Simulation summary

the Hf2RhZn (110) surface in P4/mmm (4.6-Å-thick slab) was studied in GGA-PBEsol, where its theoretical band gap equals 0.00 eV.